Simulation summary

gamma-CuBr (space group F-43m) was studied in r²SCAN+rVV10, where its net moment equals 0.00 μB per atom. Within r²SCAN, monoclinic Al2Si2O7 (space group C2/c) is found to have a net moment of 0.00 μB per atom. alpha-PbO2-type germanium oxide was studied in r²SCAN, where its net moment equals 0.00 μB per atom. Within r²SCAN+U, orthorhombic Ca3Mn2O7 (space group Cmc2_1) is found to have a net moment of 0.00 μB per atom. Within r²SCAN, YMn8Fe4 (space group Cm) is found to have a net moment of 0.11 μB per atom. Within r²SCAN, HfMn (space group Fd-3m) is found to have a net moment of 0.01 μB per atom. cubic Nd2MnGa6 (space group Fm-3m) was studied in r²SCAN (remark: 4f moments left out), where its net moment equals 0.30 μB per atom. monoclinic Zr2CuSi2 (space group C2/m) was studied in r²SCAN, where its net moment equals 0.00 μB per atom. Within HSE06, NiAsO3 (space group P1) is found to have a net moment of 0.00 μB per atom. Within r²SCAN, Cu2InAlSe2S2 (space group P1) is found to have a net moment of 0.00 μB per atom. Within r²SCAN+rVV10, orthorhombic SrBrCl (space group Pnma) is found to have a net moment of 0.00 μB per atom. Within r²SCAN+rVV10, α-quartz silicon(IV) oxide is found to have a net moment of 0.00 μB per atom. Within r²SCAN, orthorhombic BaLu2Te4 (space group Pnma) is found to have a net moment of 0.00 μB per atom. Within r²SCAN, hexagonal TiCuSn (space group P6_3mc) (remark: the magnetic order is undecided) is found to have a net moment of 0.00 μB per atom. Ga3AlO6 (space group R-3) was studied in r²SCAN, where its net moment equals 0.00 μB per atom. orthorhombic MoMnP (space group Pnma) was studied in r²SCAN, where its net moment equals 0.00 μB per atom.